{"compound": "surface reaction cyclo[CCCH2CH2CCHCH2CH2](ads) → cyclo[CCCH2CH2CHCCH2CH](ads) + H(ads) on Ir(211)", "method": "RPBE//rev-vdW-DF2", "activation energy from the adsorbed reactant [eV]": 0.87}
{"compound": "the reaction cyclo[C(CH3)(NCH3)N(CH3)Si]* → SiC(CH3)(NCH3)2* on Ru(10-11)", "method": "r2SCAN+rVV10//rev-vdW-DF2", "remark": "the same calculation in rev-vdW-DF2 missed its lab check; a pose with a barely broken bond is lower; only an estimate, as no saddle converged; further bonds break past the saddle", "activation energy from the adsorbed reactant [eV]": 2.37}
{"compound": "reaction Mo(CH3NCH2)(N(CH3)2)3* → Mo(N(CH3)2)3* + CH3NCH2* on Mo(111)", "method": "r2SCAN+rVV10//rev-vdW-DF2", "remark": "the same calculation in rev-vdW-DF2 missed its lab check", "activation energy from the adsorbed reactant [eV]": 0.07}
{"compound": "the reaction C2H2* → CHC* + H* on N-terminated ε-TaN(10-11)", "method": "RPBE//rev-vdW-DF2", "activation energy from the adsorbed reactant [eV]": 1.41, "transition-state level on the energy profile, with the gas-phase reactant as zero [eV]": -1.50}
{"compound": "splitting of surface-bound Al(CH3) into one aluminum adatom and adsorbed CH3 on the (111) face of rhodium", "method": "rev-vdW-DF2", "remark": "this method missed its lab check", "activation energy from the adsorbed reactant [eV]": 0.97}
{"compound": "splitting of chemisorbed SiHI into adsorbed SiI and a hydrogen adatom on Si-terminated TaSi2(10-12)", "method": "RPBE//rev-vdW-DF2", "activation energy from the adsorbed reactant [eV]": 0.02}
{"compound": "dissociation step *Si(CH3)(CHCH2) → *SiCHCH2 + *CH3 on the Al-terminated (001) facet of theta-phase CuAl2", "method": "r2SCAN+rVV10//rev-vdW-DF2", "remark": "the same calculation in rev-vdW-DF2 missed its lab check", "activation energy from the adsorbed reactant [eV]": 1.20}
{"compound": "bond scission of adsorbed CH3CH2CH3 that gives CH3CH2CH2* and H* on tungsten (110)", "method": "RPBE//rev-vdW-DF2", "remark": "the reactant is unbound in this method, so this means little", "activation energy from the adsorbed reactant [eV]": 0.91}
{"compound": "elementary step SiCl2N(CH3)2* → SiClN(CH3)2* + Cl* over the silicon-terminated (021) facet of C49-phase TiSi2 (axis convention a < c < b)", "method": "rev-vdW-DF2", "remark": "this method missed its lab check; the barrier may be too low, as DFT didn't follow the whole path", "activation energy from the adsorbed reactant [eV]": 0.10}
{"compound": "reaction Ni(CH2CHCH2)(Cp)* → Ni(Cp)* + CH2CHCH2* on Al/Ni-terminated NiAl(110) precovered with 2.1 CH2CHCH2 per nm²", "system": "in-plane cell area 0.94 nm²", "method": "RPBE//rev-vdW-DF2", "remark": "DFT didn't follow the whole path; the reactant is unbound in this method, so this means little", "activation energy from the adsorbed reactant [eV]": 1.47}
{"compound": "reaction AlH2(iPr-amd)* → AlH(iPr-amd)* + H* on Cu(111)", "system": "iPr-amd: N,N'-diisopropylacetamidinate", "method": "RPBE//rev-vdW-DF2", "activation energy from the adsorbed reactant [eV]": 0.07, "transition-state level on the energy profile, with the gas-phase reactant as zero [eV]": -0.42}
{"compound": "reaction Ti(N(CH3)2)2(HCl)(NH)* → Ti(N(CH3)2)2(NH)* + HCl* on N/Ti-terminated TiN(100)", "method": "RPBE//rev-vdW-DF2", "remark": "only an estimate, as no saddle converged; a reactant or product has no intact minimum; further bonds break past the saddle; the top lies below the separated reactants or products", "activation energy from the adsorbed reactant [eV]": -0.12}
{"compound": "splitting of chemisorbed CH3CCH into adsorbed CH3CC and a hydrogen adatom on Si-terminated CoSi2(111)", "method": "r2SCAN+rVV10//rev-vdW-DF2", "remark": "the same calculation in rev-vdW-DF2 missed its lab check; a much lower path may exist", "activation energy from the adsorbed reactant [eV]": 1.72, "transition-state level on the energy profile, with the gas-phase reactant as zero [eV]": -0.96}
{"compound": "P2(ads) → 2 P(ads) on mixed-terminated (Ni/Si) NiSi(111)", "method": "RPBE//rev-vdW-DF2", "activation energy from the adsorbed reactant [eV]": 0.57}
{"compound": "the reaction AlH(CH3)I* → AlHI* + CH3* on Al/Sc-terminated Al3Sc(111)", "method": "r2SCAN+rVV10//rev-vdW-DF2", "remark": "the same calculation in rev-vdW-DF2 missed its lab check", "activation energy from the adsorbed reactant [eV]": 0.84, "transition-state level on the energy profile, with the gas-phase reactant as zero [eV]": -1.23}
{"compound": "fragmentation of adsorbed Mo(PF3)6 into Mo(PF3)5 and PF3 adspecies on Si-terminated t-MoSi2(112)", "method": "optB88-vdW//rev-vdW-DF2", "remark": "the same calculation in rev-vdW-DF2 missed its lab check", "activation energy from the adsorbed reactant [eV]": 1.25, "transition-state level on the energy profile, with the gas-phase reactant as zero [eV]": 0.51}